HSE predicts that Bi on B's site in Al7BN8 in Cm (an ordered alloy) has a zero-phonon energy for electron capture at a centre of charge +1 of 3.12 eV, a Franck-Condon shift dFC for capture of an electron by a center of charge +1 of 0.72 eV, an avg. phonon energy (e⁻ capture at q = +1) of 83 meV, a lower limit of the Huang-Rhys parameter for electron capture at q = +1 of 8.7, a classical ΔEb for nonradiative electron capture at charge +1 of 2.00 eV and a luminescence peak if a centre of charge +1 captures an electron radiatively of 2.40 eV. DD-RSH-CAM gives Be_Zr in zircon (ZrSiO4) (remark: a charge may not be stable) a zero-phonon energy for electron capture at a centre of charge -1 of 5.39 eV, a Franck-Condon shift dFC for capture of an electron by a center of charge -1 of 1.62 eV, an avg. phonon energy (e⁻ capture at q = -1) of 84 meV, a lower limit of the Huang-Rhys parameter for electron capture at q = -1 of 19.4, a classical ΔEb for nonradiative electron capture at charge -1 of 2.19 eV and a luminescence peak if a centre of charge -1 captures an electron radiatively of 3.77 eV. r2SCAN with HSE06 band edges predicts that Cl_i in cubic Al3As4In in P-43m (atomically ordered alloy) (remark: a lower state may be missing) has a zero-phonon energy for electron capture at a centre of charge 0 of 1.50 eV and a Franck-Condon shift dFC for capture of an electron by a center of charge 0 of 1.34 eV. r2SCAN+rVV10 with HSE06 band edges predicts that interstitial N in Al2SbAs in P-4m2 (an ordered alloy) (remark: a lower state may be missing) has a zero-phonon energy for electron capture at a centre of charge +1 of 0.98 eV, a Franck-Condon shift dFC for capture of an electron by a center of charge +1 of 0.40 eV, an avg. phonon energy (e⁻ capture at q = +1) of 25 meV, a lower limit of the Huang-Rhys parameter for electron capture at q = +1 of 16.0, a classical ΔEb for nonradiative electron capture at charge +1 of 0.21 eV and an emission FWHM at 300 K for electron capture in charge state +1 of 0.35 eV. DD-RSH-CAM gives Cu on Mg's site in MgZnO2 in Pmc21 (an ordered alloy) (remark: this method missed its lab check on levels) a zero-phonon energy for electron capture at a centre of charge +1 of 4.38 eV, a Franck-Condon shift dFC for capture of an electron by a center of charge +1 of 1.16 eV, an avg. phonon energy (e⁻ capture at q = +1) of 76 meV, a lower limit of the Huang-Rhys parameter for electron capture at q = +1 of 15.4, a classical ΔEb for nonradiative electron capture at charge +1 of 2.22 eV and a luminescence peak if a centre of charge +1 captures an electron radiatively of 3.21 eV. r2SCAN with HSE06 band edges predicts that interstitial Ta in cubic Sc2O3 in Ia-3 (remark: a lower state may be missing; an unsure finite-size correction) has a zero-phonon energy for electron capture at a centre of charge +5 of 3.16 eV, a Franck-Condon shift dFC for capture of an electron by a center of charge +5 of 0.96 eV, an avg. phonon energy (e⁻ capture at q = +5) of 62 meV, a lower limit of the Huang-Rhys parameter for electron capture at q = +5 of 15.4, a classical ΔEb for nonradiative electron capture at charge +5 of 1.27 eV and an emission FWHM at 300 K for electron capture in charge state +5 of 0.63 eV. DD-RSH-CAM gives C on Mo's site in 3R-MoS2 in R3m a zero-phonon energy for electron capture at a centre of charge 0 of 0.92 eV, a Franck-Condon shift dFC for capture of an electron by a center of charge 0 of 0.09 eV, a luminescence peak if a centre of charge 0 captures an electron radiatively of 0.82 eV and an emission FWHM at 300 K for electron capture in charge state 0 of 0.17 eV. r2SCAN+rVV10 with HSE06 band edges predicts that Mg_i in tetragonal AlGaSb2 in P-4m2 (atomically ordered alloy) (remark: a lower state may be missing) has a ZPL energy for hole capture by the +1 charge state of 0.85 eV, an E_rel (h⁺ capture at q = +1) of 0.07 eV and an emission bandwidth at 300 K for hole capture by a center of charge +1 of 0.14 eV. r2SCAN with HSE06 band edges gives vanadium substituting for Al in luzonite AlAs4Ga3 (atomically ordered alloy) (remark: this method missed its lab check on levels) a ZPL energy for hole capture by the -1 charge state of 1.48 eV, an E_rel (h⁺ capture at q = -1) of 0.15 eV, a mean phonon energy ħω for hole capture at q = -1 of 21 meV, a lower bound on the HR factor for hole capture at charge -1 of 7.1, a classical barrier height Eb for nonradiative h⁺ capture at q = -1 of 2.98 eV and an emission bandwidth at 300 K for hole capture by a center of charge -1 of 0.21 eV. r2SCAN+rVV10 with HSE06 band edges gives interstitial Co in rhombohedral Bi2Se3 in R-3m (remark: a lower state may be missing; this method missed its lab check on levels) a ZPL energy for hole capture by the +1 charge state of 0.58 eV and an E_rel (h⁺ capture at q = +1) of 0.40 eV. r2SCAN+rVV10 with HSE06 band edges predicts that Si_Mg in tetragonal MgSe2Zn in P-4m2 (atomically ordered alloy) has a ZPL energy for hole capture by the 0 charge state of 1.93 eV, an E_rel (h⁺ capture at q = 0) of 1.24 eV and an emission bandwidth at 300 K for hole capture by a center of charge 0 of 0.61 eV. HSE predicts that Au_Ca in cubic calcium fluoride (CaF2) in Fm-3m has a zero-phonon energy for electron capture at a centre of charge 0 of 5.19 eV, a Franck-Condon shift dFC for capture of an electron by a center of charge 0 of 2.29 eV, an avg. phonon energy (e⁻ capture at q = 0) of 48 meV, a lower limit of the Huang-Rhys parameter for electron capture at q = 0 of 47.6, a classical ΔEb for nonradiative electron capture at charge 0 of 0.92 eV and a luminescence peak if a centre of charge 0 captures an electron radiatively of 2.90 eV. DD-RSH-CAM predicts that Rh on Li's site in ferroelectric LiNbO3 in R3c has a zero-phonon energy for electron capture at a centre of charge +3 of 4.09 eV, a Franck-Condon shift dFC for capture of an electron by a center of charge +3 of 0.96 eV, an avg. phonon energy (e⁻ capture at q = +3) of 79 meV, a lower limit of the Huang-Rhys parameter for electron capture at q = +3 of 12.1, a classical ΔEb for nonradiative electron capture at charge +3 of 2.56 eV and a luminescence peak if a centre of charge +3 captures an electron radiatively of 3.14 eV. HSE predicts that Li_B in zinc-blende boron phosphide in F-43m has a ZPL energy for hole capture by the -2 charge state of 1.16 eV. HSE gives Ru_Al in cubic Al3InP4 in P-43m (atomically ordered alloy) a zero-phonon energy for electron capture at a centre of charge +1 of 1.48 eV, a Franck-Condon shift dFC for capture of an electron by a center of charge +1 of 0.21 eV, an avg. phonon energy (e⁻ capture at q = +1) of 36 meV, a lower limit of the Huang-Rhys parameter for electron capture at q = +1 of 5.7, a classical ΔEb for nonradiative electron capture at charge +1 of 1.93 eV and a luminescence peak if a centre of charge +1 captures an electron radiatively of 1.27 eV. HSE predicts that K on Ge's site in zinc-blende GeSi in F-43m (remark: not converged with the cell's size) has a ZPL energy for hole capture by the -1 charge state of 0.70 eV, an E_rel (h⁺ capture at q = -1) of 0.12 eV, a mean phonon energy ħω for hole capture at q = -1 of 33 meV, a lower bound on the HR factor for hole capture at charge -1 of 3.6, a classical barrier height Eb for nonradiative h⁺ capture at q = -1 of 0.73 eV and a peak emission energy Eem for hole capture at charge -1 (if radiative) of 0.58 eV. r2SCAN+rVV10 with HSE06 band edges predicts that Pd_i in cubic AsIn4P3 in P-43m (atomically ordered alloy) (remark: a lower state may be missing) has a zero-phonon energy for electron capture at a centre of charge +1 of 0.94 eV. HSE gives Sb_Mg in cubic MgSe8Zn7 in F-43m (atomically ordered alloy) a zero-phonon energy for electron capture at a centre of charge +2 of 1.92 eV, a Franck-Condon shift dFC for capture of an electron by a center of charge +2 of 0.42 eV, an avg. phonon energy (e⁻ capture at q = +2) of 25 meV, a lower limit of the Huang-Rhys parameter for electron capture at q = +2 of 17.2, a classical ΔEb for nonradiative electron capture at charge +2 of 1.33 eV and a luminescence peak if a centre of charge +2 captures an electron radiatively of 1.50 eV. r2SCAN+rVV10 with HSE06 band edges gives Be on As's site in monoclinic As2Se3 in P21/c (on the 4e site with 3 Se neighbours at a mean 2.42 Å) (remark: a charge may not be stable; this method missed its lab check on levels) a zero-phonon energy for electron capture at a centre of charge 0 of 1.58 eV, a Franck-Condon shift dFC for capture of an electron by a center of charge 0 of 0.30 eV, an avg. phonon energy (e⁻ capture at q = 0) of 23 meV, a classical ΔEb for nonradiative electron capture at charge 0 of 1.40 eV and an emission FWHM at 300 K for electron capture in charge state 0 of 0.30 eV. HSE gives Si_O in cubic lanthana in Ia-3 (remark: an unsure finite-size correction) a zero-phonon energy for electron capture at a centre of charge +6 of 2.49 eV, a Franck-Condon shift dFC for capture of an electron by a center of charge +6 of 0.79 eV, an avg. phonon energy (e⁻ capture at q = +6) of 45 meV, a lower limit of the Huang-Rhys parameter for electron capture at q = +6 of 17.8, a classical ΔEb for nonradiative electron capture at charge +6 of 0.91 eV and a luminescence peak if a centre of charge +6 captures an electron radiatively of 1.70 eV. r2SCAN with HSE06 band edges predicts that Pt_Pb in rhombohedral PZT 50/50 (Pb2ZrTiO6) in R3m (at the 3a Wyckoff position with 9 O nearest neighbours, average distance 2.77 Å) has a zero-phonon energy for electron capture at a centre of charge +2 of 3.06 eV, a Franck-Condon shift dFC for capture of an electron by a center of charge +2 of 0.66 eV, an avg. phonon energy (e⁻ capture at q = +2) of 47 meV, a lower limit of the Huang-Rhys parameter for electron capture at q = +2 of 14.1, a classical ΔEb for nonradiative electron capture at charge +2 of 2.20 eV and an emission FWHM at 300 K for electron capture in charge state +2 of 0.49 eV. r2SCAN with HSE06 band edges + a polaron self-interaction correction gives Bi on Zn's site in MgZn3Se4 in P-43m (an ordered alloy) a ZPL energy for hole capture by the 0 charge state of 1.94 eV, an E_rel (h⁺ capture at q = 0) of 0.77 eV, a mean phonon energy ħω for hole capture at q = 0 of 15 meV, a lower bound on the HR factor for hole capture at charge 0 of 52.3, a classical barrier height Eb for nonradiative h⁺ capture at q = 0 of 0.44 eV and an emission bandwidth at 300 K for hole capture by a center of charge 0 of 0.48 eV. DD-RSH-CAM predicts that Cd_Be in wurtzite beryllia in P6_3mc (remark: a charge may not be stable) has a ZPL energy for hole capture by the -1 charge state of 9.65 eV, an E_rel (h⁺ capture at q = -1) of 1.32 eV, a mean phonon energy ħω for hole capture at q = -1 of 99 meV, a lower bound on the HR factor for hole capture at charge -1 of 13.4, a classical barrier height Eb for nonradiative h⁺ capture at q = -1 of 13.14 eV and a peak emission energy Eem for hole capture at charge -1 (if radiative) of 8.33 eV. HSE gives Zr_Ge in triclinic Ge4S3Se in P-1 (ordered alloy, Wyckoff position 2i with 2 S and 1 Se neighbors at an average distance of 2.48 Å) a zero-phonon energy for electron capture at a centre of charge +2 of 1.01 eV, a Franck-Condon shift dFC for capture of an electron by a center of charge +2 of 0.23 eV, an avg. phonon energy (e⁻ capture at q = +2) of 25 meV, a lower limit of the Huang-Rhys parameter for electron capture at q = +2 of 9.0, a classical ΔEb for nonradiative electron capture at charge +2 of 0.68 eV and a luminescence peak if a centre of charge +2 captures an electron radiatively of 0.79 eV.